Calculated properties

Formula & Space group & Case & Functional & Remark & Change in the relaxed work of separation per Cu atom (its segregation energy from the crystal to the new surface, negative if it embrittles) [eV] & Relative change in the relaxed work of separation (from the pure crystal's) [%] & Relaxed work of separation (both faces together) [J/m²] \\
\hline
cubic Si (silicon) & Fd$\bar{3}$m, cubic & cleavage along a (111) plane decorated with Cu interstitials, 1.95 Cu atoms/nm² (1 per 4 primitive surface cells), charge-neutral supercell, cleaved between atomic layers 2.36 Å apart & HSE06 on r²SCAN geometries & not checked against measurements; may depend on the slab's thickness; less certain, as the guest may lift the face's reconstruction & -1.24 & -12.6 & 2.67 \\